Computed values

* α-diarsenic tritelluride (C2/m, #12), W at an interstitial site (W_i): hybrid DFT (HSE06) (remark: this charge state isn't settled) distance from the W atom to its nearest neighbour, Te (charge +4) 2.50 Å, distance from the W atom to its nearest neighbour, Te (charge +3) 2.49 Å, distance from the W atom to its nearest neighbour, As (charge +1) 2.55 Å, distance from the W atom to its nearest neighbour, As (charge 0) 2.56 Å